compound	symmetry	case	functional	average volume per atom [Å³/atom]
monoclinic NiV2	C2/m	-	GGA-PBEsol	11.9
orthorhombic Zr2Lu3YP6	Amm2	+1.5% isotropic strain within the (010) plane	HSE06	20.8
Zn2HgAsI3	Pm	-	LDA	32.2
Hf2CP	P63/mmc	-	LAK	15.4
NiAs-type BeTe	-	-	GGA-PBEsol	18.7
Sc2MoAlGa2	C2/m	-	r2SCAN-L	17.6
tetragonal CdZr2	I4/mmm	-	LDA	20.8
tetragonal Ag3PdTi4	P4/mmm	-	vdW-DF3-opt1	16.1
rhombohedral In2Y2S	R-3m	+2% isotropic strain within the (0001) plane	GGA-PBEsol	26.2
orthorhombic Ga2Al3PAs4	Imm2	under 0.5 GPa pressure	HSE06	22.3
monoclinic La3P2	C2/m	-	HSE06	32.1
Ti2WNi	P4/mmm	-	HSEsol	14.3